C-substituted C54-TiSi2(111) (Si-terminated, one Si → C, site depth 0.6 Å), lattice constants ordered a < b < c | rev-vdW-DF2 (remark: this method missed its lab check on pure metals; the clean surface is partly reconstructed; a host atom moved far off its site) | substitution energy (C taken from gaseous CH4 minus 2 H2, Si returned to solid Si): 2.28 eV | segregation energy (from the like site 4.4 Å deep, negative if this site is favored): -1.59 eV
Ta_Cu defect 1.2 Å below the Cu(110) surface | BEEF-vdW on rescaled rev-vdW-DF2 geometries (remark: the same calculation in rev-vdW-DF2 missed its lab check on pure metals) | substitution energy (Ta taken from solid Ta, Cu returned to solid Cu): 1.28 eV | segregation energy (from the like site 3.7 Å deep, negative if this site is favored): 0.01 eV
I in place of one Rh atom 2.2 Å below the Rh(111) surface | RPBE on rescaled rev-vdW-DF2 geometries (remark: the same calculation in rev-vdW-DF2 missed its lab check on pure metals) | substitution energy (I taken from gaseous HI minus ½ H2, Rh returned to solid Rh): 2.65 eV | segregation energy (from the like site 4.3 Å deep, negative if this site is favored): -0.16 eV
Nb in place of one Co atom 0.7 Å below the Si-terminated CoSi2(111) surface | RPBE on rescaled rev-vdW-DF2 geometries (remark: the same calculation in rev-vdW-DF2 missed its lab check on pure metals; the thin clean slab is slightly more stable with its upper planes slid) | substitution energy (Nb taken from solid Nb, Co returned to ferromagnetic solid Co): 1.23 eV | segregation energy (from the like site 3.8 Å deep, negative if this site is favored): -0.62 eV
W substituting for one Si atom at a depth of 4.5 Å in Mo/Si-terminated tetragonal MoSi2(110) | rev-vdW-DF2 (remark: this method missed its lab check on pure metals) | substitution energy (W taken from solid W, Si returned to solid Si): 3.18 eV
O in place of one Ru atom 2.2 Å below the Ru/Si-terminated CsCl-type RuSi(110) surface, O relaxes off the site | r²SCAN+rVV10 on rescaled rev-vdW-DF2 geometries (remark: the same calculation in rev-vdW-DF2 missed its lab check on pure metals; metastable, as the impurity lies over 1 eV lower away from the site) | substitution energy (O taken from gaseous H2O minus H2, Ru returned to solid Ru): 3.50 eV | segregation energy (from the like site 4.2 Å deep, negative if this site is favored): -0.46 eV
Ta substituting for one Si atom at a depth of 0.4 Å in Si-terminated TaSi2(10-12) | BEEF-vdW on rescaled rev-vdW-DF2 geometries (remark: the same calculation in rev-vdW-DF2 missed its lab check on pure metals) | substitution energy (Ta taken from solid Ta, Si returned to solid Si): 1.89 eV | segregation energy (from the like site 4.2 Å deep, negative if this site is favored): 0.06 eV
one copper atom incorporated on the silicon sublattice of NiSi at 1.6 Å below the Ni/Si-terminated (010) face, unit cell with b < a < c | BEEF-vdW on rescaled rev-vdW-DF2 geometries (remark: the same calculation in rev-vdW-DF2 missed its lab check on pure metals) | substitution energy (Cu taken from solid Cu, Si returned to solid Si): 1.13 eV | segregation energy (from the like site 5.0 Å deep, negative if this site is favored): -0.05 eV
Mo substituting for one Si atom at a depth of 0.4 Å in Si-terminated ZrSi2(021), axes c < a < b, Mo relaxes off the site | BEEF-vdW on rescaled rev-vdW-DF2 geometries (remark: the same calculation in rev-vdW-DF2 missed its lab check on pure metals; a host atom moved far off its site) | substitution energy (Mo taken from solid Mo, Si returned to solid Si): 1.60 eV | segregation energy (from the like site 5.3 Å deep, negative if this site is favored): -1.06 eV
Hf_Nb defect 2.2 Å below the Nb(110) surface | rev-vdW-DF2 (remark: this method missed its lab check on pure metals) | substitution energy (Hf taken from solid Hf, Nb returned to solid Nb): 0.23 eV | segregation energy (from the like site 4.6 Å deep, negative if this site is favored): 0.01 eV
Pt_Ti defect 4.5 Å below the Ti(0001) surface | BEEF-vdW on rescaled rev-vdW-DF2 geometries (remark: the same calculation in rev-vdW-DF2 missed its lab check on pure metals; magnetic, but relaxed without spin) | substitution energy (Pt taken from solid Pt, Ti returned to solid Ti): -1.68 eV
P in place of one N atom 4.3 Å below the TiN(100) surface | RPBE on rescaled rev-vdW-DF2 geometries (remark: the same calculation in rev-vdW-DF2 missed its lab check on pure metals) | substitution energy (P taken from gaseous PH3 minus 3/2 H2, N returned to gaseous NH3 minus 3/2 H2): 3.11 eV
θ-CuAl2(001) slab with one Ir atom substituted at the Cu site 3.5 Å below its Al-terminated surface | r²SCAN+rVV10 on rescaled rev-vdW-DF2 geometries (remark: the same calculation in rev-vdW-DF2 missed its lab check on pure metals) | substitution energy (Ir taken from solid Ir, Cu returned to solid Cu): -1.82 eV
Sn in place of one Al atom in the top plane of the Al-terminated RuAl(100) surface | rev-vdW-DF2 (remark: this method missed its lab check on pure metals) | substitution energy (Sn taken from solid α-Sn, Al returned to solid Al): 0.46 eV | segregation energy (from the like site 5.8 Å deep, negative if this site is favored): -0.88 eV
one tantalum atom incorporated on the iridium sublattice of IrAl at 0.3 Å below the Al/Ir-terminated (110) face | BEEF-vdW on rescaled rev-vdW-DF2 geometries (remark: the same calculation in rev-vdW-DF2 missed its lab check on pure metals) | substitution energy (Ta taken from solid Ta, Ir returned to solid Ir): 1.56 eV | segregation energy (from the like site 4.4 Å deep, negative if this site is favored): -1.34 eV
C in place of one Al atom 2.2 Å below the Al/Rh-terminated RhAl(110) surface, C relaxes off the site | BEEF-vdW on rescaled rev-vdW-DF2 geometries (remark: the same calculation in rev-vdW-DF2 missed its lab check on pure metals; run without spin, though it may be magnetic) | substitution energy (C taken from gaseous CH4 minus 2 H2, Al returned to solid Al): 5.59 eV | segregation energy (from the like site 4.3 Å deep, negative if this site is favored): -0.87 eV
F substituting for one Al atom at a depth of 2.5 Å in Al/Sc-terminated Al3Sc(111), off-site relaxation of F | BEEF-vdW on rescaled rev-vdW-DF2 geometries (remark: the same calculation in rev-vdW-DF2 missed its lab check on pure metals) | substitution energy (F taken from gaseous HF minus ½ H2, Al returned to solid Al): 0.82 eV | segregation energy (from the like site 4.9 Å deep, negative if this site is favored): -0.23 eV
Br_Ru defect 4.2 Å below the Ru(0001) surface | RPBE on rescaled rev-vdW-DF2 geometries (remark: the same calculation in rev-vdW-DF2 missed its lab check on pure metals) | substitution energy (Br taken from gaseous HBr minus ½ H2, Ru returned to solid Ru): 4.74 eV
Mo substituting for one Si atom at a depth of 2.7 Å in Si-terminated IrSi(011), unit cell with b < a < c | RPBE on rescaled rev-vdW-DF2 geometries (remark: the same calculation in rev-vdW-DF2 missed its lab check on pure metals; a whole plane shifted sideways, so it may depend on the slab's size) | substitution energy (Mo taken from solid Mo, Si returned to solid Si): 1.93 eV
B_Al defect 2.4 Å below the Al(111) surface, off-site relaxation of B | rev-vdW-DF2 (remark: this method missed its lab check on pure metals; a whole plane shifted sideways, so it may depend on the slab's size; metastable, as a structure with a displaced host atom lies lower) | substitution energy (B taken from gaseous BH3 minus 3/2 H2, Al returned to solid Al): 0.52 eV | segregation energy (from the like site 4.7 Å deep, negative if this site is favored): -0.15 eV
δ-Ni2Si(100) slab in which one Ni atom 3.8 Å below the Ni-terminated surface is replaced by Cu, unit cell with b < a < c | RPBE on rescaled rev-vdW-DF2 geometries (remark: the same calculation in rev-vdW-DF2 missed its lab check on pure metals; the clean slab may be magnetic) | substitution energy (Cu taken from solid Cu, Ni returned to ferromagnetic solid Ni): 0.82 eV
rhodium in place of an titanium atom in amorphous TiB2, averaged over sites | RPBE on r²SCAN geometries (remark: not checked against measurements; a learned potential made the glass) | substitution energy (against bulk Rh and bulk Ti): 1.07 eV
Al in place of one Si atom in the top plane of the Si-terminated NbSi2(10-12) surface | rev-vdW-DF2 (remark: this method missed its lab check on pure metals) | substitution energy (Al taken from solid Al, Si returned to solid Si): 0.56 eV | segregation energy (from the like site 4.1 Å deep, negative if this site is favored): 0.21 eV
Rh on Ni's site in amorphous Ni50Ta50, mean over sites | RPBE on r²SCAN geometries (remark: not checked against measurements; a learned potential made the glass; only 2 sites gave a value) | substitution energy (against bulk Rh and bulk Ni): -0.28 eV